DFT results

Q: What does AM05 give for the rubidium potassium manganese fluoride RbK2Mn2F7 (space group No. 139) (remark: not the ground state)?
A: The maximum local spin moment is 4.556 μB.

Q: What does BEEF-vdW give for R-phase bismuth iron oxide?
A: The maximum local spin moment is 3.706 μB.
As measured, BiFeO3 (R3c) has an ordered moment of 3.75 μB (R3c, for Fe).

Q: What does DFT-LDA give for the neutral Hg self-interstitial in cadmium mercury zinc telluride CdHg4Zn3Te8 (space group No. 35) (32-atom supercell)?
A: The maximum local spin moment is 0.000 μB.

Task: estimate the r2SCAN+rVV10 result for the magnesium nickel oxide Mg3NiO4 (space group No. 65).
Answer: maximum local spin moment 1.671 μB

Task: estimate the DFT (PBEsol) result for Sr2CuP2O8 (space group No. 12) (remark: not the ground state).
Answer: maximum local spin moment 0.623 μB

Task: estimate the MS-PBEl result for ordered Hf0.5Ti0.5Br3 (space group No. 162) (remark: doubtful).
Answer: maximum local spin moment 0.929 μB

Task: estimate the HISS result for the (11-20) surface of MgLa2VO6 (space group R-3) (11.1 Å film) (remark: doubtful: the result may have an error that comes from the set-up or the analysis).
Answer: maximum local spin moment 0.824 μB

Q: What does r2SCAN meta-GGA give for a neutral Ge-site vacancy (site 3 of 6) in ordered Sn0.25Si0.25Ge0.5 (space group No. 25) (32-atom supercell)?
A: The maximum local spin moment is 0.000 μB.

Task: estimate the r2SCAN+rVV10 result for the (11-20) surface of La2FeCoO6 (space group R-3) (5.4 Å film).
Answer: maximum local spin moment 3.671 μB

Q: What does DFT (PBEsol) give for Fe replacing In in In2BP3 (space group No. 119) (1/10 substitution)?
A: The maximum local spin moment is 0.869 μB.

Q: What does r2SCAN+rVV10 give for Mo replacing Sb (3-fold site) in Sb2AsS2 (space group No. 12) (1/12 substitution) (remark: doubtful)?
A: The maximum local spin moment is 2.011 μB.

Task: estimate the DFT (PBEsol) result for a (11-20)-oriented surface of indium nickel oxide InNiO3 (space group No. 161) (10.4 Å thick).
Answer: maximum local spin moment 0.852 μB

Q: What does DFT (PBEsol) give for the cesium manganese telluride Cs2Mn3Te4 (space group No. 72) (remark: not the ground state; doubtful: it relaxed to a cell whose proportions differ from the given one's by over 8%)?
A: The maximum local spin moment is 4.386 μB.

Task: estimate the PBEsol+SOC result for CoC4N2H4Cl2 (space group No. 65).
Answer: maximum local spin moment 2.473 μB

Task: estimate the r2SCAN meta-GGA result for the tantalum vanadium oxide Ta2VO6 (space group No. 162).
Answer: maximum local spin moment 2.574 μB

Task: estimate the r2SCAN+D3(BJ) result for a neutral N-site vacancy in Al3BN2P2 (space group No. 115) (64-atom supercell) (remark: doubtful: the result may have an error that comes from the set-up or the analysis).
Answer: maximum local spin moment 0.067 μB